DFT-HSE06 gives Nb3Pb2AgO10 (P3m1, trigonal) a calculated band gap of 1.83 eV.